Computed values

Task: estimate the r²SCAN result for hafnium indium carbide MAX phase [P6₃/mmc] (under 16 GPa).
Answer: relative change in volume ΔV/V_0 -8.976 %

Q: What does r2SCAN+rVV10 give for ilmenite-type calcium metaplumbate [R-3] (remark: doubtful)?
A: The m_h* (harmonic average over directions) is 2.647 m_0.

Task: estimate the GGA-PBEsol result for Cs₂RbWF₆ [Fm-3m].
Answer: enthalpy of formation -2.35 eV per atom

Task: estimate the PBEsol+D3 result for HgPbF₆ [R-3].
Answer: atomic volume 15.1 Å³/atom

Task: estimate the MACE-MPA-0 (machine-learned potential) result for Ga₂Sb₂TeS₃Se₂ [P1].
Answer: atomic volume 31.4 Å³/atom

Task: estimate the SevenNet-0 (machine-learned potential) result for Cs₂NbO₃F [I4mm] (remark: without LO-TO splitting).
Answer: highest phonon wavenumber at q = 0 (without LO–TO splitting) 780 cm-1

Q: What does GGA-PBEsol give for manganese gallate (MnGa₂O₄) [I-4]?
A: The atomic volume is 13.4 Å³/atom.

Q: What does PET-OMAD-S (machine-learned potential) give for SrMg2Zr3N6 [C2/m]?
A: The atomic volume is 12.5 Å³/atom.

Q: What does PET-OMat-S+D3(BJ) (machine-learned potential) give for PbCdBr₂I₂ [C2/m] (remark: without LO-TO splitting)?
A: The highest phonon wavenumber at q = 0 (without LO–TO splitting) is 134 cm-1.

Q: What does r²SCAN give for Ta₂WMo [Fm-3m] (remark: without LO-TO splitting)?
A: The highest phonon wavenumber at q = 0 (without LO–TO splitting) is 222 cm-1.

Task: estimate the SCAN result for CaYPd4Zn2 [P-6m2].
Answer: density of states N(E) averaged over approximately E_F ± 0.2 eV 0.379 states/eV per atom

Q: What does r²SCAN give for Hf4NbVC6 [C2/m]?
A: The minimum optical phonon frequency ω_min at the Γ point (imaginary modes negative) is 102.7 cm-1.

Q: What does r²SCAN give for Cd₂ZnSeTe₂ [Imm2]?
A: The atomic volume is 30.7 Å³/atom.

Q: What does r²SCAN give for Zr₅NbAu₂ [P-4m2]?
A: The enthalpy of formation is -0.35 eV per atom.

Q: What does RS-DDH give for In₂BiSbS₆ [Pmn2₁] (ε_biax = -0.75% in the (100) plane)?
A: The calculated min. direct gap is 2.416 eV.

Q: What does HSE12s give for RbTlCuAuI₄ [C2] (-0.5% axial strain in the [100] direction)?
A: The minimum optical phonon frequency ω_min at the Γ point (imaginary modes negative) is 19.63 cm-1.